otherwise hydrogen-terminated 4H-SiC(000-1) surface with steps one bilayer high, reaction Si2H6(g) → SiH3* + SiH3* (dissociative adsorption; SiH3 goes to the C atom and SiH3 to the Si atom) at an atom of a step's edge and a top atom bonded to it (bare Si and bare C), 2.62 nm² surface cell | r²SCAN+rVV10 (remark: other bonds change too; the product isn't quite the equation's) | zero-point correction to the reaction energy (from the separated reactants to the product) 0.06 eV
amorphous In-Ga-Zn oxide (In:Ga:Zn = 10:1:1), 12 non-hydroxyl O atoms (those within 4 Å of the defect) at interstitial H (charge +1; as a hydroxyl; nearest metals Zn at 2.2 Å, In at 2.6 Å, In at 2.7 Å, In at 2.8 Å and In at 2.9 Å) | r²SCAN (remark: not checked against measurements; a learned potential made the glass; without the cell's charged background, about 0.2 eV higher per unit of positive charge) | mean initial-state O 1s binding-energy shift (relative to the same atoms without the defect) 0.15 eV
amorphous InGaZnO4, In atom (bonded to 5 O at 2.04 to 2.17 Å), defect-free, quenched sample 1 | LAK on r²SCAN geometries (remark: such values missed their lab check, which had only other elements; a learned potential made the glass) | quadrupole coupling C_Q of ¹¹⁵In -159 MHz
gas-phase reaction Al(CH3CH(CH2)CH3)2(CH3O) → Al(CH3CH(CH2)CH3)(CH3O) + CH3CH(CH2)CH3 | RPBE//PBE0-D3(BJ) (remark: not checked against measurements) | reaction enthalpy at 298 K 262.0 kJ/mol
a-SiO2 (4.1 OH/nm²), C atom (in C4H12N, which has no bond to the surface; bonded to 3 H and C; one of 3 alike) of reacted tBuNH2 (turned into C4H12N (with H from the slab, with no bond to the surface)), surface coverage 0.69 nm⁻² | PBEsol ΔSCF on r²SCAN+rVV10 geometries (remark: not checked against measurements; one small patch, and a learned potential made the glass; the surface is metastable, as it has a lower form; other products may be lower) | core-level C 1s binding-energy shift (relative to C bonded to 3 H and C in gaseous tBuNH2) 0.34 eV
a shorted capacitor of tetragonal (P4mm) PbZr0.5Ti0.5O3 (001) between VO2-ended SrVO3(001) electrodes, 17 cation planes thick, ending in PbO, ordered alloy, cubic perovskite SrVO3 strained to fit the film, abrupt single-domain model | r²SCAN+rVV10 (remark: not checked against measurements; a band edge is near the Fermi level in r2SCAN+rVV10, so carriers may spill into the film) | out-of-plane polarization in the film's middle as a share of the bulk's 89 %
In-Ga-Zn oxide (amorphous, 5:1:6 metal atomic ratio), In atom (with a share of the trapped electrons; neighbours O at 2.04, 2.10 and 2.25 Å; nearest metal Zn at 2.83 Å; 1.65 Å from the defect) at an O vacancy (charge 0; the missing O was bonded to 2 In and 2 Zn; nearest metals In at 1.6 Å, Zn at 1.8 Å, Zn at 2.1 Å, In at 2.3 Å and Ga at 3.7 Å) | r²SCAN (remark: such values missed their lab check, which had only other elements; a learned potential made the glass) | quadrupole coupling C_Q of ¹¹⁵In 310 MHz | field-gradient asymmetry η 0.77
W(110) with 0.9 F/nm² on the terrace, etch step *W + *F → WF(g) (the W is an adatom, and takes F from the terrace), 1.13 nm² surface cell | rev-vdW-DF2//r²SCAN+rVV10 (remark: not checked against measurements; a higher saddle may lie on the way; the open-shell product is less sure; the saddle may be that of another motion) | overall barrier (largest rise from any state to a later one, desorption included) 6.83 eV
CH3C(C)CC(CH3)CO* fragmentation step giving CH3C(C)CCCH3* + CO* on an Ru(10-11) slab | rev-vdW-DF2 | C-C distance in the transition state (breaking bond) 1.67 Å | magnitude of the transition state's imaginary frequency (rigid slab) 282 cm-1 | net Bader charge on the adsorbate in the transition state -1.16 e | zero-point correction to the forward barrier -0.07 eV
single sodium adatom on suspended monolayer HfSe2 (1T polytype) without defects, at the site where it adsorbs | r²SCAN+rVV10 (remark: this method missed its lab check) | distance from the sheet's mid-plane 3.39 Å
a-InGaO (In:Ga = 1:2), Ga atom (bonded to 4 O; 3.97 Å from the defect) at an O vacancy (charge +2; the missing O was bonded to 4 Ga; nearest metals Ga at 2.1 Å, Ga at 2.1 Å, Ga at 2.1 Å, Ga at 2.2 Å and Ga at 3.3 Å) | r²SCAN (remark: such values missed their lab check; a learned potential made the glass) | quadrupole coupling C_Q of ⁷¹Ga -11.9 MHz | field-gradient asymmetry η 0.57
amorphous TiO2 with 4.1 OH per nm², H2O adsorbed on a full inhibitor layer of acetic acid (bound by AcOH + OH* → C2H3O2* + H2O; 4.1 per nm²), 1.46 nm² cell | optB88-vdW//r²SCAN+rVV10 (remark: r2SCAN+rVV10 missed its lab check on layers' densities and losses; includes a rearrangement of the surface; one patch of a glass that a learned potential made) | molecular adsorption energy (negative if bound) -0.68 eV
monoclinic HfO2, complex of H in an interstitial position and a F-for-O substitution, O site surrounded by 3 Hf atoms averaging 2.08 Å away, m_tot(q = +1) = 1 μB, m_tot(q = 0) = 0 μB, q = +1 not in its ground-state configuration | DD-r²SCAN (remark: one charge is never the lowest (negative U); the host also self-traps holes; such values missed their lab check) | vertical emission energy if radiative (hole capture at charge 0) 0.91 eV | vertical photoionization energy (hole release from charge +1) 5.03 eV
interstitial molecular O2 in amorphous Ga2O3, charge -2, as a peroxide ion, with O bonded to Ga at 1.90 Å, Ga at 2.22 Å, and O bonded to Ga at 2.01 Å, Ga at 2.21 Å, Ga at 2.29 Å | r²SCAN (remark: a learned potential made the glass) | O-O bond length 1.467 Å | highest harmonic wavenumber of the defect's atoms, with the host held 894 cm-1 | mean Bader charge of that O -0.71 e
t-Hf0.5Zr0.5O2 (001) slab in vacuum (P42/nmc, 2 cation layers), indexed with a = 3.6 Å, b = 3.6 Å, c = 5.2 Å, alternating Hf/Zr planes, unpassivated, symmetry imposed | HSE06 on r²SCAN+rVV10 geometries (remark: not checked against measurements; keeps its phase only while its symmetry is held; the k-mesh can miss a band edge) | ionisation energy (mean of both faces) 8.28 eV | electron affinity (mean of both faces) 2.84 eV | theoretical band gap (counting any surface states) 5.4 eV
bare (111)-oriented iridium surface, C atom (in C14H17Ru; bonded to 3 H and C) of the adsorbed product of the step Ru(EtCp)2 → C14H17Ru* + H* (Ru(EtCp)2 dissociates at a C-H bond of an ethyl's CH3), surface coverage 0.98 nm⁻² | r²SCAN on r²SCAN+rVV10 geometries (remark: the product may have lower forms) | Bader charge of C (ground state) -0.01 e | Bader charge of C (with the core hole, counting its charge) -1.07 e | adsorbate's gain of Bader electrons with the core hole (which overstates the charge transfer) 0.45
Pca2₁ ZrO2, film orientation (011), biaxial strain ε = +2% | LDA (remark: not checked against measurements) | lattice constant a 5.318 Å | lattice constant b 5.018 Å | lattice constant c 5.046 Å
reaction of TiBr4 with N2H4 to form Ti(NH2NH)Br3 and HBr in the gas phase | ωB97X-D3(BJ) | reaction entropy at 298 K and 1 bar -0.4 J/(mol K) | zero-point contribution to the reaction enthalpy -12.7 kJ/mol
bixbyite In2O3 in Ia-3, Cl on O's site, charge +1, no free-carrier scattering | r²SCAN + T-matrix and Boltzmann transport (remark: this method missed its lab check on dopants that give free carriers; the defect's scattering is probably a little low) | lattice thermal conductivity at 300 K (1e17 defects/cm³) 13.4 W/(m K) | lattice thermal conductivity at 300 K (1e18 defects/cm³) 13.4 W/(m K) | lattice thermal conductivity at 300 K (1e19 defects/cm³) 13.2 W/(m K) | lattice thermal conductivity at 300 K (1e20 defects/cm³) 12.0 W/(m K) | lattice thermal conductivity at 300 K (1e21 defects/cm³) 8.21 W/(m K)
gaseous diethylamine (HNEt2), N atom (bonded to H and 2 C), isolated molecule | r²SCAN+rVV10 | bond length N-H 1.02 Å | bond length N-C 1.45 Å
lithium- and tantalum-codoped wurtzite AlN, with 16.7% and 16.7% of cation sites occupied, respectively, fully relaxed, single Al32Li8Ta8N48 SQS, single domain | r²SCAN (remark: the same calculation in r2SCAN+rVV10 missed its lab check; uncertain, as one strain is very soft; functionals disagree widely) | piezoelectric constant d33 29.8 pm/V
gaseous bis(cyclopentadienyl)magnesium (MgCp2), Mg atom (bonded to 10 C), isolated-molecule calculation | RPBE ΔSCF on r²SCAN+rVV10 geometries (remark: its lab check passed, but lacked some of these elements; its calibration, in a metal, may not carry over) | core-level Mg 2p3/2 binding energy (from the vacuum level, calibrated to one measured line) 56.52 eV
zinc-blende InP in F-43m, Al on In's site, neutral, 1e20 defects/cm³ | r²SCAN + T-matrix and Boltzmann transport (remark: this method missed its lab check) | lattice thermal conductivity at 200 K 46.8 W/(m K) | lattice thermal conductivity at 400 K 25.8 W/(m K) | lattice thermal conductivity at 600 K 17.0 W/(m K)
Pt in Fm-3m, intrinsic stacking fault on (111) | LDA on r²SCAN geometries | fault energy 335 mJ/m²
AlRh in Pm-3m, cubic, free-standing [110] nanowire (d = 0.98 nm), wire stoichiometry Al12Rh12, 24 atoms in the 1D unit cell | PBEsol on rescaled r²SCAN geometries (remark: not checked against measurements) | excess energy over the bulk crystal (0 K) 0.866 eV/atom | excess energy per nominal surface area (0 K) 2.58 J/m²
gaseous MoBr(CO)2⁺, triplet, cation of: bromodicarbonylmolybdenum | B2GP-PLYP-D3(BJ)//ωB97X-D3(BJ) (remark: a ground state's spin is unsure) | electronic energy of the quintet relative to the triplet 0.30 eV
Si(111), with one H on each top Si atom, O atom (bonded to Ru; one of 2 alike) of intact adsorbed RuO4, coverage 0.87 per nm² | r²SCAN+rVV10 (remark: at best metastable, as a reacted form is lower; a bond of the surface opens) | bond length O-Ru 1.67 Å | height above the adsorbate-free surface's top heavy atom 3.9 Å
a-Al2O3 (7.2 OH/nm²), reaction O-H* + Mo(MeCp)(CO)2(NO) → O-Mo(CO)2(NO)* + MeCpH (Mo(MeCp)(CO)2(NO) = dicarbonyl(methylcyclopentadienyl)(nitrosyl)molybdenum) at a full inhibitor layer of acetic acid (bound by AcOH + OH* → C2H3O2* + H2O; 5.4 per nm²), less one molecule per cell,, 1.11 nm² supercell | ωB97M-V//r²SCAN+rVV10 (remark: not checked against measurements; one patch of a glass that a learned potential made; the reference layer relaxed to a lower form; the slab has a lower form) | reaction energy (from the separated reactants to the adsorbed products) 1.55 eV | reaction energy (from the separated reactants to the separated products) 2.15 eV
SiCl(CH3)3 + Zn(C2H5)2 → SiCl(CH2CH3)(CH3)2 + Zn(C2H5)(CH3) (gas-phase ligand exchange) | PW6B95-D3(BJ)//ωB97X-D3(BJ) (remark: not checked against measurements) | reaction enthalpy at 298 K -10.1 kJ/mol
gas-phase reaction GaH2(NEt2) → GaH + HNEt2 | ωB97M-V//PBE0-D3(BJ) (remark: not checked against measurements) | activation enthalpy at 298 K (one step) 247.8 kJ/mol | Gibbs energy of activation at 298 K and 1 bar (one step) 247 kJ/mol | Gibbs energy of activation at 500 K and 1 bar (one step) 246 kJ/mol | Gibbs energy of activation at 700 K and 1 bar (one step) 246 kJ/mol
a-InZnO (In:Zn = 1:3), O atom (bonded to 1 In and 3 Zn at 1.97 to 2.08 Å), non-defective cell, melt-quench realization 4 | LAK on r²SCAN geometries (remark: such values missed their lab check; a learned potential made the glass) | quadrupole coupling C_Q of ¹⁷O -2.00 MHz
rutile F2Mg in P42/mnm, tetragonal, B in an interstitial position | r²SCAN with HSE06 band edges (remark: a lower state may be missing; an unsure finite-size correction; a charge may not be stable) | zero phonon line (hole capture at charge +2) 5.45 eV | relaxation energy (hole capture at charge +2) 4.31 eV | mean phonon energy (hole capture at charge +2) 67 meV | lower bound on the Huang Rhys factor (hole capture at charge +2) 64.6 | classical barrier to nonradiative capture (hole capture at charge +2) 0.07 eV